First-principles data

1. the reaction cyclo[C(C(C)(CH3))CHCHC(CO)CHCH]* → cyclo[C(C(C)(CH3))CHCHC(C)CHCH]* + O* on Ru(10-11): harmonic transition-state theory on r²SCAN+rVV10//rev-vdW-DF2 (remark: the same calculation in rev-vdW-DF2 missed its lab check on barriers) log10 of the forward rate constant in s⁻¹ (200 °C) 1.5, log10 of the forward rate constant in s⁻¹ (300 °C) 3.5, log10 of the forward rate constant in s⁻¹ (400 °C) 5.0, log10 of the backward rate constant in s⁻¹ (300 °C, per site at unit coverages) -1.6